Calculated properties

Ta2WAl [No. 123], substitutional Ge on the Al site, substitution level 1/8
functional: DFT (PBEsol)
mean density of states in a window of roughly ±0.4 eV centred on EF: 0.604 states/eV per atom

Hf3Rh2Al3 [No. 189], neutral interstitial H atom, 24-atom simulation cell
functional: DFT-LDA
mean density of states in a window of roughly ±0.4 eV centred on EF: 0.455 states/eV per atom